formula	space group	functional	remark	alloy formation enthalpy from the Cm parent compounds InAl2NAs2 and InGa2NAs2 [meV per atom]
GaAl3In2N2As4	P1, #1	DFT-r2SCAN	doubtful: it includes the strain energy of another functional's geometry	2.590